{"formula": "AlN(10-10), with one OH on each top Al and one H on each top N, after replacing 2.2 OH per nm² by Cl", "case": "0.93 nm² surface cell", "xc": "r2SCAN+rVV10", "remark": "from a provisional projection; the starting surface has a lower form", "mean Cl-Al ICOHP (added Cl bonded to 1 Al) [eV]": -7.11, "mean Cl-Al bond order ICOBI (added Cl bonded to 1 Al)": 0.81}